Formula  System  Functional  Remark  Result
oxygen vacancy in amorphous In–Ga–Zn–O (In:Ga:Zn = 3:1:1)  S1 (168-atom structural model)  HISS + transition-state theory with r2SCAN prefactors  a learned potential made the glass; not checked against measurements  log10 D (cm²/s) at 100 °C, q = +2 -23.7; log10 D (cm²/s) at 200 °C, q = +2 -18.7; log10 D (cm²/s) at 300 °C, q = +2 -15.4; log10 D (cm²/s) at 400 °C, q = +2 -13.1
zinc-blende ZnS  N_S defect, most favourable atomic arrangement for each defect charge  HSE06 hybrid DFT  not checked against measurements  (0/1-) defect level above the top of the valence band 0.36 eV; pressure coefficient of the (0/-1) transition level relative to the valence band maximum -75 meV/GPa; pressure coefficient of the depth of the (0/-1) charge transition level below the conduction band edge 138 meV/GPa
polar o-Hf0.5Zr0.5O2 co-doped with cation-site Sc (6.25%) and anion-site F (3.12%)  σ = 0, single SQS configuration, Hf15Zr15Sc2O62F2  DFT (PBEsol)  -  mean static k value at fixed strain 23.6; long-axis (a) static dielectric constant, strain-clamped 20.8; clamped static relative permittivity along b 25.4; static relative permittivity εr along the polar c-axis at constant strain 24.5
polar orthorhombic HfO2 (Pca2_1) (101) surface  polar axis c, with water at a chemical potential of -1.5 eV from a free molecule's energy at 0 K, lowest termination found, mean of both sides, with H⁺ taken off on the polarization's positive face and H⁺ added on its negative one  r2SCAN+rVV10  not checked against measurements  water coverage 5.5 H2O per nm²
P substituting for Sc at the Al3Sc(111)/N-terminated WC-type TaN(0001) coincidence interface  A = 0.87 nm² per solute, coincidence lattice of 1:4 surface meshes, azimuthal rotation 0°, TaN strained by -1.6% and -1.6%  DFT (PBEsol)  the same calculation in r2SCAN missed its lab check; an idealized interface, with no sites tried inside the TaN; the conductor would break within itself first; the fracture surfaces are metastable  change in ideal work of separation per segregant atom, Rice-Wang thermodynamic model, segregant on the Al3Sc fracture surface (negative if embrittling) -0.33 eV
am-InGaZnO4  O atom (neighbours Ga at 1.87 Å (which has 4 O), Zn at 1.90 Å (4 O), In at 2.10 Å (5 O)), melt-quench model no. 2, without defects  r2SCAN meta-GGA  not checked against measurements; a learned potential made the glass  O 1s binding energy shift in the initial-state approximation, relative to the O mean in the pristine film -0.21 eV
hydroxylated monoclinic ZrO2(-111), with 4.5 bridging OH per nm²  reaction O-Hf(C5H5)(NMe2)2* + H2O → O-Hf(C5H5)(NMe2)(OH)* + HNMe2 (co-reactant's ligand exchange; following O-H* + HfCp(NMe2)3 → O-Hf(C5H5)(NMe2)2* + HNMe2; the grafted Hf is bonded to two O of the surface), 1.33 nm² cell  r2SCAN+rVV10  not checked against measurements  energy of adsorption before reaction, with negative values for bound states -1.23 eV; reaction energy from separated reactants to separated products -0.53 eV; reaction energy for the lowest-energy site found, between separated reactants and separated products -1.62 eV; E(adsorbed products) − E(separated reactants), before desorption -1.54 eV; E_des (product) 1.01 eV
the gas-phase dissociation IF3 → IF2 + F  -  B2GP-PLYP-D3(BJ)//ωB97X-D3(BJ)  not checked against measurements  BDE(0 K) 2.89 eV
the gas-phase dissociative ionization e⁻ + MoCl(PMe3) → Mo(PMe3)⁺ + Cl + 2 e⁻  -  CCSD(T)//ωB97X-D3(BJ)  not checked against measurements  0 K thermochemical limit for the reaction 9.99 eV
corundum (alumina)  vanadium-on-aluminum substitution, in the q = +2 charge state  r2SCAN meta-GGA  such values missed their lab check  O 1s ΔBE (initial state, defective minus perfect crystal, 3-atom average at 1.8 Å from the defect center) 2.44 eV; O 1s ΔBE (initial state, defective minus perfect crystal, 3-atom average at 2.0 Å from the defect center) 1.48 eV; O 1s ΔBE (initial state, defective minus perfect crystal, 3-atom average at 3.2 Å from the defect center) 0.87 eV
amorphous TiO2 with 4.1 OH/nm²  reaction O-H* + HfCp(OMe)3 → O-Hf(OMe)3* + CpH (HfCp(OMe)3 = (cyclopentadienyl)trimethoxohafnium), at a gas pressure of 10 Pa, in a 1.46 nm² simulation cell  transition-state theory on optB88-vdW//r2SCAN+rVV10  r2SCAN+rVV10 missed its lab check on sticking probabilities; a higher saddle may lie on the way; one patch of a glass that a learned potential made; with estimated vibrations  base-10 logarithm of the per-site net rate in s⁻¹ at 150 °C, assuming no competing reactions 3.7; base-10 logarithm of the per-site net rate in s⁻¹ at 250 °C, assuming no competing reactions 4.1; base-10 logarithm of the per-site net rate in s⁻¹ at 350 °C, assuming no competing reactions 3.6; base-10 logarithm of the per-site net rate in s⁻¹ at 450 °C, assuming no competing reactions 2.4
a Si dangling bond (backed by one Ge, one O and one Si) near the interface of HfO2/SiO2 on Si0.5Ge0.5(001) strained to Si  0.7 Å into the Si0.5Ge0.5 from interface 1, the upper (001) face of Si0.5Ge0.5 against SiO2, total charge 0, reaction: Si• + H2O → Si-OH + H  RPBE  one path at one site in one model; the released atom ends up bonded, not free; not checked against measurements  EIS − E(DB⁰) − E(H2O, gas) -0.98 eV; transition-state energy relative to the isolated neutral dangling bond and gas-phase H2O 0.79 eV